First-principles data

TlBi2NiO6 in R3
functional: r2SCAN+U
electrons per atom (filled shells, Bi 6p): 1.3
band centre from the valence band top (filled shells, Bi 6p): -4.13 eV
electrons per atom (filled shells, Ni 3d): 8.2
band centre from the valence band top (filled shells, Ni 3d): -3.16 eV
electrons per atom (filled shells, O 2p): 5.0
band centre from the valence band top (filled shells, O 2p): -3.02 eV

cesium lanthanum cobalt bromide (CsLaCo2Br8) in R-3
functional: r2SCAN+U+rVV10
mean Bader basin volume (Cs): 39.8 Å³
mean Bader basin volume (La): 21.9 Å³
mean Bader basin volume (Co): 14.0 Å³
mean Bader basin volume (Br): 38.6 Å³